Computed values

Calculations on Mg4Rh5Ge [P4/mmm] with DFT (r2SCAN) yield a formation energy of -0.5 eV/atom.
Calculations on tetragonal W6MoCr [P4/mmm] with DFT (r2SCAN) yield a formation energy of 0.1 eV/atom.
Calculations on monoclinic Zn2Mn(PO4)2 [P2_1/c] with r2SCAN+U yield a formation energy of -2.3 eV/atom.
With r2SCAN+rVV10, we obtain for monoclinic ordered Cs1.5Na0.5NpS3 [C2/m] a formation energy of -1.7 eV/atom.
With DFT (r2SCAN), we obtain for orthorhombic HfTiZn2In [Amm2] a formation energy of -0.3 eV/atom.
With DFT (r2SCAN), we obtain for tetragonal Ba2Ir3PtSn4 [P-4m2] a formation energy of -0.5 eV/atom.
Calculations on tetragonal BaIrIn5 [P4/mmm] with DFT (r2SCAN) yield a formation energy of -0.4 eV/atom.
Calculations on orthorhombic Sc3Pt5 [Cmmm] with DFT (r2SCAN) yield a formation energy of -1.2 eV/atom.
With DFT (r2SCAN), we obtain for tetragonal VPd9Al2 [P4/mmm] a formation energy of -0.5 eV/atom.
Calculations on tetragonal MnIr4Al5 [P4/mmm] with DFT (r2SCAN) yield a formation energy of -0.9 eV/atom.
Calculations on orthorhombic LiCaGe2 [Pnma] with DFT (r2SCAN) yield a formation energy of -0.6 eV/atom.
Calculations on rhombohedral Sn4Bi2P [R-3m] with r2SCAN+rVV10 yield a formation energy of 0.1 eV/atom.
With r2SCAN+rVV10, we obtain for Bi2Cu2ScO4Se2 [I4/mmm] a formation energy of -1.5 eV/atom.
With r2SCAN+rVV10, we obtain for triclinic C6H18CoHgN4Sb2Se5 [P-1] a formation energy of -0.2 eV/atom.
With DFT (r2SCAN), we obtain for monoclinic Ti5TaN6 [C2/m] a formation energy of -1.8 eV/atom.
With DFT (r2SCAN), we obtain for tetragonal AgBi2O4 [P4/ncc] a formation energy of -1.0 eV/atom.
Calculations on D023-ZrGa3 [I4/mmm] with DFT (r2SCAN) yield a formation energy of -0.5 eV/atom.
Calculations on monoclinic Y3PdTe2 [C2/m] with r2SCAN+rVV10 yield a formation energy of -1.3 eV/atom.
Calculations on tetragonal Ce5AsS4 [I4/mmm] with DFT (r2SCAN) yield a formation energy of -2.2 eV/atom.
Calculations on rhombohedral La8As5S3 [R-3m] with r2SCAN+rVV10 yield a formation energy of -2.1 eV/atom.
Calculations on monoclinic RbBaTaS4 [P2_1/m] with r2SCAN+rVV10 yield a formation energy of -1.7 eV/atom.
With DFT (r2SCAN), we obtain for orthorhombic MgCo2P [Pnma] a formation energy of -0.3 eV/atom.
With DFT (r2SCAN), we obtain for tetragonal LaMn2As2 [I4/mmm] a formation energy of -0.9 eV/atom.
Calculations on rhombohedral V4Mo [R-3m] with DFT (r2SCAN) yield a formation energy of -0.1 eV/atom.